- Tl2CdSnTe4 (space group I-42m): PBEsol enthalpy of formation -0.10 eV atom⁻¹
- KCuS (space group Cmcm): r2SCAN+D4 theoretical VBM–CBM gap 0.91 eV
- Ga3PAsSb (space group C222): HSE06 theoretical VBM–CBM gap 0.97 eV
- Mn3Pb (space group Pm-3m): r2SCAN (remark: not the ground state) magnetic moment per atom 3.01 μ_B/atom
- SnGe2Si5 (space group Pmm2), -3.6% biaxial strain in (100), no Poisson relaxation: PET-OMat-S (machine-learned potential) lowest zone-center optical phonon frequency (negative if imaginary) 57.58 cm^-1
- MgIr3 (space group Imm2): PBEsol+SOC DOS near EF (about ±0.2 eV) 0.534 states/eV per atom, average band velocity magnitude at EF 4.702 10⁵ m/s
- Mg2ZrIn (space group P4/mmm): HSE06 enthalpy of formation -0.05 eV atom⁻¹
- ZnSe: PET-OMat-S (machine-learned potential) direction-averaged lattice contribution to the thermal conductivity at 300 K 15.76 W/(m·K), average κL at 300 K (isotopically pure) 16.60 W/(m·K); vs expt.: thermal conductivity 18 W/(m K) (cubic, single crystal)